Calculated properties

PBEsol on r²SCAN geometries run on Ru (Fm-3m), arsenic on a ruthenium site at a coherent twin boundary (CTB) on (111) (remark: not checked against measurements; the reference site may not be converged) finished: segregation energy at the site closest to the fault plane (negative = bound) = 0.185 eV, E_seg at the most stable site near the fault, negative for binding = -0.012 eV
PBEsol on rescaled r²SCAN geometries (VASP) run on Si (Fd-3m), Si-site Sb at the (111) ISF, in the q = +1 charge state (remark: not checked against measurements; may be wrong, to judge by measurements) finished: segregation energy at the site closest to the fault plane (negative = bound) = -0.042 eV